We ran transition-state theory on optB88-vdW//r²SCAN+rVV10 on the reaction [CH3O3S]* + HfCp(NMe2)3 → NMe2* + [CH3O3S]Hf(C5H5)(NMe2)2 (HfCp(NMe2)3 = (cyclopentadienyl)tris(dimethylamido)hafnium) at a full inhibitor layer of methanesulfonic acid (bound by MeSO3H + OH* → CH3SO3* + H2O; 3.4 per nm²) on amorphous SiO2 with 4.1 OH/nm² (in-plane cell area 1.45 nm², pressure of the gas 10 Pa) (remark: not checked against measurements; an unconfirmed saddle; one patch of a glass that a learned potential made; the slab has a lower form; with estimated vibrations) and found that its Arrhenius activation energy of the reaction from the adsorbed state (250 °C) is 1.41 eV, its log10 of the rate constant of the reaction from the adsorbed state in s⁻¹ (250 °C) is -3.3, its log10 of the reverse rate constant in s⁻¹ (250 °C) is -6.3 and its log10 of the reaction probability per collision (250 °C) is -14.0.

When the reaction Hf(NMe2)4 → C8H23HfN4* + H* (by C-H scission; Hf(NMe2)4 = tetrakis(dimethylamido)hafnium) at a full inhibitor layer of 2,2,6,6-tetramethyl-3,5-heptanedione (enol) (bound by Hthd → C11H19O2* + ½ H2; 1.9 per nm²) on bare Ru(0001) surface (in-plane cell area 1.57 nm², pressure of the gas 10 Pa) is calculated with transition-state theory on optB88-vdW//r²SCAN+rVV10 (remark: not checked against measurements; with estimated vibrations), the Arrhenius activation energy of the reaction from the adsorbed state (250 °C) is 1.43 eV, the log10 of the rate constant of the reaction from the adsorbed state in s⁻¹ (250 °C) is -5.1 and the log10 of the reaction probability per collision (250 °C) is -16.9.

When the reaction Hf(NMe2)4 → C8H23HfN4* + H* (by C-H scission; Hf(NMe2)4 = tetrakis(dimethylamido)hafnium) at a full inhibitor layer of acetylacetone (enol) (bound by Hacac → C5H7O2* + ½ H2; 3.3 per nm²) on bare Mo(110) surface (in-plane cell area 1.54 nm², pressure of the gas 10 Pa) is calculated with transition-state theory on optB88-vdW//r²SCAN+rVV10 (remark: not checked against measurements; with estimated vibrations), the Arrhenius activation energy of the reaction from the adsorbed state (250 °C) is 2.13 eV, the log10 of the rate constant of the reaction from the adsorbed state in s⁻¹ (250 °C) is -11.4 and the log10 of the reaction probability per collision (250 °C) is -22.6.

When the reaction Mo(CO)6 → Mo(CO)5* + CO at a full inhibitor layer of 1,2,4-triazole (bound by triazole + OH* → C2H2N3* + H2O; 2.7 per nm²) on amorphous Al2O3 with 7.2 OH/nm² (in-plane cell area 1.11 nm², pressure of the gas 10 Pa) is calculated with transition-state theory on rev-vdW-DF2//r²SCAN+rVV10 (remark: not checked against measurements; one patch of a glass that a learned potential made; the slab has a lower form; with estimated vibrations), the Arrhenius activation energy of the reaction from the adsorbed state (250 °C) is 1.51 eV, the log10 of the rate constant of the reaction from the adsorbed state in s⁻¹ (250 °C) is -2.6, the log10 of the reverse rate constant in s⁻¹ (250 °C) is 8.9 and the log10 of the reaction probability per collision (250 °C) is -14.0.

When the reaction N-H* + Hf(NMe2)4 → N-Hf(NMe2)3* + HNMe2 (Hf(NMe2)4 = tetrakis(dimethylamido)hafnium) at a full inhibitor layer of trichloro(propyl)silane (bound by Si(nPr)Cl3 + H* → SiC3H7Cl2* + HCl; 2.6 per nm²), less one molecule per cell, on amorphous Si3N4 with 4.3×10¹⁴ cm⁻² NH2 and 4.3×10¹⁴ cm⁻² NH (in-plane cell area 1.16 nm², pressure of the gas 10 Pa) is calculated with transition-state theory on rev-vdW-DF2//r²SCAN+rVV10 (remark: not checked against measurements; its edge-sharing tetrahedra may be unusually reactive; one patch of a glass that a learned potential made; the slab has a lower form; with estimated vibrations), the Arrhenius activation energy of the reaction from the adsorbed state (250 °C) is 1.33 eV, the log10 of the rate constant of the reaction from the adsorbed state in s⁻¹ (250 °C) is -4.4, the log10 of the reverse rate constant in s⁻¹ (250 °C) is 10.5 and the log10 of the reaction probability per collision (250 °C) is -19.1.

When the reaction O-H* + MoCl5 → O-MoCl4* + HCl at a full inhibitor layer of ethanol (bound by EtOH + OH* → C2H5O* + H2O; 5.9 per nm²) on amorphous HfO2 with 6.7 OH/nm² (in-plane cell area 1.19 nm², pressure of the gas 10 Pa) is calculated with transition-state theory on r²SCAN+rVV10 (remark: not checked against measurements; from a constrained structure, not a true saddle; one patch of a glass that a learned potential made; with estimated vibrations), the Arrhenius activation energy of the reaction from the adsorbed state (400 °C) is 0.80 eV, the log10 of the prefactor of the reaction from the adsorbed state in s⁻¹ (400 °C) is 10.7, the log10 of the rate constant of the reaction from the adsorbed state in s⁻¹ (400 °C) is 4.7 and the log10 of the reaction probability per collision (400 °C) is -7.8.

When the reaction O-H* + Mo(cht)(CO)3 → O-Mo(CO)3(cht·H)* (Mo(cht)(CO)3 = tricarbonyl(cycloheptatriene)molybdenum) on amorphous TiO2 with 4.1 OH/nm² (in-plane cell area 1.46 nm², pressure of the gas 10 Pa) is calculated with transition-state theory on rev-vdW-DF2//r²SCAN+rVV10 (remark: this method missed its lab check on sticking probabilities; one patch of a glass that a learned potential made), the Arrhenius activation energy of the reaction from the adsorbed state (250 °C) is 0.60 eV, the log10 of the rate constant of the reaction from the adsorbed state in s⁻¹ (250 °C) is 6.1, the log10 of the reverse rate constant in s⁻¹ (250 °C) is 8.1 and the log10 of the forward rate per site in s⁻¹, ignoring the reverse reaction (250 °C) is -0.8.

We ran transition-state theory on optB88-vdW//r²SCAN+rVV10 on the reaction [C4H7O]* + Ru(dmbd)(CO)3 → [C4H7O]Ru(dmbd)(CO)2* + CO (Ru(dmbd)(CO)3 = tricarbonyl(2,3-dimethylbutadiene)ruthenium) at a full inhibitor layer of butanal (bound by butanal → C4H7O* + ½ H2; 5.6 per nm²) on bare TiN(100) (1.78 nm² cell, gas at 10 Pa) (remark: not checked against measurements; a spectator ligand has slipped on or left its metal; with estimated vibrations) and found that its Arrhenius activation energy of the reaction from the adsorbed state (250 °C) is 3.01 eV, its log10 of the rate constant of the reaction from the adsorbed state in s⁻¹ (250 °C) is -17.9, its log10 of the reverse rate constant in s⁻¹ (250 °C) is 12.5 and its log10 of the reaction probability per collision (250 °C) is -29.1.

When the reaction HfCp(NMe2)3 → C11H22HfN3* + H* (by C-H scission; HfCp(NMe2)3 = (cyclopentadienyl)tris(dimethylamido)hafnium) at a full inhibitor layer of 3-hexyne (bound by hexyne → C6H9* + ½ H2; 2.7 per nm²), less one molecule per cell, on bare Cu(111) surface (in-plane cell area 1.48 nm², pressure of the gas 10 Pa) is calculated with transition-state theory on optB88-vdW//r²SCAN+rVV10 (remark: not checked against measurements; an unconfirmed saddle; the inhibitors move aside, over an unknown barrier; with estimated vibrations), the Arrhenius activation energy of the reaction from the adsorbed state (250 °C) is 1.02 eV, the log10 of the rate constant of the reaction from the adsorbed state in s⁻¹ (250 °C) is 2.9, the log10 of the reverse rate constant in s⁻¹ (250 °C) is 10.9 and the log10 of the reaction probability per collision (250 °C) is -5.9.

When the reaction HfCp2Cl2 → HfC10H8Cl* + H* + H* + Cl* (in which further bonds part too; HfCp2Cl2 = dichlorobis(cyclopentadienyl)hafnium) on bare W(110) surface (in-plane cell area 1.13 nm², pressure of the gas 10 Pa) is calculated with transition-state theory on optB88-vdW//r²SCAN+rVV10 (remark: r2SCAN+rVV10 missed its lab check on sticking probabilities; other bonds change too; the adsorbed molecule has a nearly broken bond; the saddle covers only part of the step; the saddle may be that of another motion; with estimated vibrations), the Arrhenius activation energy of the reaction from the adsorbed state (250 °C) is 0.10 eV and the log10 of the rate constant of the reaction from the adsorbed state in s⁻¹ (250 °C) is 12.2.

We ran transition-state theory on r²SCAN+rVV10 on the reaction O-H* + HfCp(OMe)3 → O-Hf(C5H5)(OMe)2* + MeOH (HfCp(OMe)3 = (cyclopentadienyl)trimethoxohafnium) on native cobalt oxide, modelled as wurtzite CoO(0001) with 5.7 bridging OH/nm² (in-plane cell area 1.40 nm², pressure of the gas 10 Pa) (remark: this method missed its lab check on sticking probabilities; includes a rearrangement of the surface) and found that its Arrhenius activation energy of the reaction from the adsorbed state (250 °C) is 0.25 eV, its log10 of the prefactor of the reaction from the adsorbed state in s⁻¹ (250 °C) is 14.4 and its log10 of the rate constant of the reaction from the adsorbed state in s⁻¹ (250 °C) is 12.0.